DFT results

Within PBEsol ΔSCF on r2SCAN geometries, a zirconium dopant on a silicon site in beta-silicon nitride (P63/m) (charge 0, atom: N with 2 Si at 1.68 to 1.69 Å and 1 Zr at 2.00 Å, 2.0 Å from the defect) (remark: such values missed their lab check) is found to have a N 1s BE shift referenced to the same crystallographic site in the pristine host of -0.78 eV and a N 1s BE shift referenced to the mean over N sites in the pristine host of -1.07 eV.
Within RPBE ΔSCF on r2SCAN+rVV10 geometries, a C atom (in C13H17HfO; bonded to 3 H and C; C-C 1.49 Å) of reacted Hf(MeCp)2Me(OMe) (split into C13H17HfO (on Ru) and CH3 (on Ru)) on adsorbate-free Ru(0001) (surface coverage 0.63 nm⁻²) (remark: not checked against measurements; other products may be lower) is found to have a core-level C 1s binding-energy shift (relative to C bonded to 3 H and C in gaseous Hf(MeCp)2Me(OMe), after adding the adsorbate-free surface's work function) of -0.69 eV.
The reaction [C4H9S]* + MoO2Cl2 → Cl* + [C4H9S]MoO2Cl at a full inhibitor layer of butanethiol (bound by BuSH → C4H9S* + ½ H2; 6.1 per nm²) on clean cobalt (0001) surface (supercell area of 1.47 nm²) was studied in rev-vdW-DF2//r2SCAN+rVV10 (remark: not checked against measurements; the separated products may be too high), where its net reaction energy with reactants and products at infinite separation equals 1.39 eV.
Within ωB97M-V//ωB97X-D3(BJ), the vapor-phase elimination of atomic H from BH2(CF3) to give BH(CF3) (remark: not checked against measurements) is found to have a 0 K bond dissociation energy of 4.61 eV.
The reaction Ti* + HCOOH(g) → Ti(HCOO)* + H* (on O) at a top Ti atom (originally bonded to 5 O) on anatase TiO2(101) without adsorbates (cell area 1.55 nm²) was studied in ωB97M-V//r2SCAN+rVV10 (remark: not checked against measurements), where its reaction energy for uptake of the ligand equals -1.35 eV.
Within ωB97M-V//ωB97X-D3(BJ), the gas-phase dissociation WCl5(NEtMe)⁺ → WCl5⁺ + NEtMe (remark: not checked against measurements; the ion is at best metastable) is found to have a 0 K dissociation energy of 2.08 eV.
Within optB88-vdW//rev-vdW-DF2, the reaction of surface-bound Mo(NH)F3 with one hydrogen adatom that leaves Mo(NH)F2 and HF adsorbed on the Mo/N-terminated (001) face of beta-phase Mo2N (remark: the same calculation in rev-vdW-DF2 missed its lab check) is found to have a transition-state energy relative to the separately adsorbed reactants of 2.38 eV.
the gas-phase reaction WF6 + SiH3OSiOSiH3 → W(SiF(OSiH3)2)F5 (second reactant: a molecular model of a twofold Si, which is a silylene; surface modeled: silica) was studied in transition-state theory with Eckart tunneling on ωB97M-V//ωB97X-D3(BJ) (remark: not checked against measurements), where its log10(k∞/k_coll) at 100 °C equals -6.8, its log10(k∞/k_coll) at 200 °C equals -6.6, its log10(k∞/k_coll) at 300 °C equals -6.4 and its log10(k∞/k_coll) at 400 °C equals -6.3.
Cu on N's site in Ta4N3 (I4/mmm) (an ordered alloy, the lowest of the inequivalent sites) was studied in r2SCAN, where its net Bader charge of copper equals -1.33 e, its local magnetic moment on Cu equals 0.0 μ_B, its defect relaxation volume equals 10.6 Å3 and its minimum Cu-Ta distance equals 2.37 Å.
Within r2SCAN, interstitial H segregated to the RuAl(110)/3C-SiC(111) interface with Si termination of the SiC (one impurity atom per 1.64 nm², near-coincidence match of 13:20 surface cells, in-plane rotation 16.1°, misfit accommodated by straining SiC 0.8% and -1.3%) (remark: not checked against measurements; an idealized interface, with no sites tried inside the SiC) is found to have a minimum segregation energy over all sites, referenced to an interstitial site in bulk RuAl (negative = attractive) of -0.71 eV.
Within r2SCAN+rVV10, the reaction SiCl2(g) → SiCl2* (addition to dangling bonds; the Si atom bridges the two sites) at the two atoms of one dimer (bare Si and bare Si) on bare Si(001)-2×1 surface (surface supercell of 2.36 nm²) (remark: not checked against measurements) is found to have an overall reaction energy, from the separated reactants to the product of -2.67 eV.
A Zn atom (with a share of the trapped electrons; neighbours O at 1.97, 1.98 and 2.10 Å; nearest metal Ga at 2.34 Å; 3.58 Å from the defect) at interstitial H (charge -1; as a hydroxyl; nearest metals In at 2.5 Å, Ga at 2.6 Å, In at 2.8 Å, In at 2.8 Å and Zn at 2.9 Å) in low-density amorphous InGaZnO4 (5.53 g/cm³) was studied in HSE06 on r2SCAN geometries (remark: such values missed their lab check; a learned potential made the glass; it may ionize in a larger cell; metals trap two of the electrons, and in HSE06 such forms are almost never as stable as charge +1), where its ⁶⁷Zn quadrupolar coupling constant C_Q equals 21.2 MHz and its asymmetry ηQ of the quadrupole coupling tensor equals 0.68.